DFT results

Sn2CSi (space group P3m1), (11-20) surface, 7.8 Å film by PBE → calculated band gap 0.5 eV
α-quartz GeO2 (space group P3221), (0001) surface, 7.6 Å film by PBEsol → calculated band gap 2.8 eV; vs experiment: bulk GeO2 (hexagonal, quartz type, P3121): band gap = 6.6 eV